Computed values

DFT-LDA gives rhombohedral ScIn3O6 (R-3) (remark: doubtful: it includes the strain energy of another functional's geometry) an energy difference ΔE with respect to the R3 ordered configuration of -8.111 meV atom⁻¹.